Simulation summary

Within DFT-r2SCAN, Ga₂Mn₂Sm in No. 139 (remark: not the ground state) is found to have a formation energy of -0.35 eV/atom. Al₂CLa₂Mo₂ in No. 12 was studied in DFT-PBEsol, where its formation energy equals -0.20 eV/atom. Cd₃S₂Te₂Zn in No. 25 was studied in Stillinger-Weber (force field), where its lowest optical phonon at the zone centre (negative if imaginary) equals 58.22 cm⁻¹. Within DFT-HSE06, Cd₂Se₃Te₂Zn₃ in No. 160 (at p = 1 GPa) is found to have a theoretical band gap of 0.88 eV. GeSc₂SiZn₂ in No. 187 was studied in DFT-PBEsol, where its formation energy equals -0.58 eV/atom. Cd₅PbS₄Se₂ in No. 156 was studied in DFT-r2SCAN, where its formation energy equals -0.71 eV/atom. diyttrium triselenide in No. 164 was studied in DFT-PBEsol, where its volume equals 25.8 Å³/atom. Within DFT-PBEsol, BiS₃Sc₄ in No. 139 ([110] axis strained by +2%, remaining dimensions unchanged) is found to have a density of states within about 0.2 eV of the Fermi level of 0.486 states/eV per atom, an energy relative to the unstrained cell of 3.270 meV/atom and a uniaxial stress, positive in tension of 2.808 GPa. Within DFT-r2SCAN, Al₂GaZr in No. 123 is found to have a formation energy of -0.50 eV/atom. Within PET-OMat-S (machine-learned potential), AcCoO₆Ru in No. 149 ((101̄0) biaxial strain, ε = -2%) is found to have an energy relative to the unstrained cell of 6.067 meV/atom and a mean in-plane stress, positive in tension of -3.586 GPa. Measurements on unstrained Nb3Sn (Cr3Si type, Pm-3n) find a density of 8.92 g/cm³ (from X-ray cell, X-ray density). Within DFT-r2SCAN, A15 niobium-three-tin ((001) biaxial strain, ε = +1%) is found to have a density of 8.791 g/cm³, a mean distance to the nearest neighbour of 2.694 Å, a shortest distance from Nb to its first shell of neighbours of 2.601 Å, a longest distance from Nb to its first shell of neighbours of 3.283 Å and a strain normal to the (001) plane of -1.276 %. Within DFT (LDA), CaCoNiSn₂ in No. 119 is found to have a formation energy of -0.32 eV/atom. Experimentally, unstrained P (white, I-43m) has a refractive index of 2.093 (at 657 nm). Within MS-B86bl, A7 P in R-3m (-3% biaxial strain in the (0001) plane) is found to have a reflectance at 589 nm of 58.12 %, a refractive index at 589 nm of 4.825, an extinction coefficient at 589 nm of 3.486, a refractive index at 193 nm of 1.409 and an extinction coefficient at 193 nm of 3.313. Within DFT-PBEsol, Mg₆S₂Se₃Te in No. 6 is found to have a mean electron effective mass of 0.22 m_e. Within MGGAC, CuTa₃ in No. 65 (at p = 8 GPa) is found to have a theoretical band gap of 0.00 eV. BHf₄P₃ in No. 221 was studied in SevenNet-0 (machine-learned potential) (remark: without LO-TO splitting), where its highest zone-center phonon frequency equals 311 cm-1. Al₂AuPd₆ in No. 69 was studied in DFT (LDA) (remark: doubtful: it includes the strain energy of another functional's geometry), where its formation energy equals -0.56 eV/atom. K₂Tl₃ in No. 139 was studied in HISS+SOC, where its theoretical band gap equals 0.00 eV. LaOsRuSi₂ in No. 119 was studied in DFT-r2SCAN, where its density of states within about 0.2 eV of the Fermi level equals 0.405 states/eV per atom, its shear modulus (Hill average) equals 83.81 GPa, its Young's modulus (Hill average) equals 207.6 GPa, its elastic constant C11 equals 273.4 GPa, its elastic constant C12 equals 120.5 GPa and its elastic constant C13 equals 72.43 GPa. Within DFT-r2SCAN, GaVO4 in C2/m (remark: doubtful) is found to have a mean electron effective mass of 1.82 m_e. Within MACE-MPA-0 (machine-learned potential), Ba₂O₆SbTl in No. 123 is found to have a shear modulus (Hill average) of 54.94 GPa, a Young's modulus (Hill average) of 139.0 GPa, an elastic constant C11 of 197.6 GPa, an elastic constant C12 of 68.15 GPa, an elastic constant C13 of 50.72 GPa and an elastic constant C33 of 159.5 GPa. Within DFT-PBEsol, AuGePb₂Sr in No. 107 is found to have a volume of 27.0 Å³/atom. CaSe₂Y in No. 166 was studied in DFT-PBEsol, where its density of states within about 0.2 eV of the Fermi level equals 0.357 states/eV per atom, its mean Fermi velocity equals 6.443 10⁵ m/s, its shear modulus (Hill average) equals 41.56 GPa, its Young's modulus (Hill average) equals 103.5 GPa, its elastic constant C11 equals 121.1 GPa and its elastic constant C12 equals 33.41 GPa. Fe₄IrRhSi₂ in No. 115 was studied in DFT (LDA), where its density of states within about 0.2 eV of the Fermi level equals 0.583 states/eV per atom, its spin polarisation near the Fermi level equals -30.30 %, its largest spin moment on one atom equals 2.693 μB and its orbital moment of the most magnetic element equals 0.044 μB.